First-principles data

Q: What does SevenNet-0 (machine-learned potential) give for In5NP4 (space group R3m) (-1.5% uniaxial strain along [0001]) (remark: without LO-TO splitting)?
A: The ω_max(Γ) is 458 cm⁻¹.

Q: What does WC give for orthorhombic Zr-Zn compound Zr₃Zn (space group Pmmm, orthorhombic)?
A: The frequency of the lowest Γ-point optical mode (negative values denote imaginary frequencies) is 114.1 cm⁻¹.

Task: estimate the DFT (LDA) result for AgY2AsTe2 (space group I-4m2) (on the lattice of AgIn2AsTe2).
Answer: theoretical smallest valence-to-conduction band gap at the same k-point 1.159 eV

Q: What does DFT-HSE06 give for monoclinic ordered Cs₀.₂K₀.₈H (space group C2/m, monoclinic) (-1.5% biaxial strain in the (001) plane)?
A: The theoretical electronic band gap is 3.9 eV.